crystal; space group; case; method; remark; result
In₂AgSn₂; P3̄m1; -; SOGGA; -; DOS within ~0.2 eV of E_F 0.389 states/eV per atom
TaRh₂Zn; I4/mmm; -; PBEsol; without LO-TO splitting; highest optical phonon frequency at Γ 218 cm⁻¹
Ca₅Te₃SSe; Cm; -; optB88-vdW; doubtful: it includes the strain energy of another functional's geometry; enthalpy of formation -1.96 eV/atom
FePd₂Cu; P4/mmm; +1.5% uniaxial strain along [001]; HSE06; doubtful: the cells may be in different spin or electronic states, so their differences needn't come from the stated change; magnetization M 0.96 μB per atom
TaWMo₂N₄; P3̄m1; -; vdW-DF2; doubtful: it includes the strain energy of another functional's geometry; enthalpy of formation -0.50 eV/atom
Hg₃Zn₂Se₂Te₃; Imm2; -; PBEsol; -; minimum optical phonon frequency ω_min at the Γ point (imaginary modes negative) 12.92 cm⁻¹
LuIr₂Al₃; P6/mmm; -; r²SCAN; -; c-axis resistivity–mean free path product 8.299 10⁻¹⁶ Ω m²
Ba₂LiAuAs₂; P6̄m2; -; r²SCAN; -; V/N 27.4 Å^3/atom